{"formula": "ZnTeMoO6", "sg": "P2_12_12, #18", "case": "sheet, 2 layers", "xc": "sX-LDA", "E_vac − E_VBM [eV]": 9.05}